- ordered Ge0.625Si0.375 (space group P3m1, #156), substitutional arsenic on the germanium site (site 4 of 5), site fraction 1/45: r²SCAN (remark: doubtful) substitution energy 0.52 eV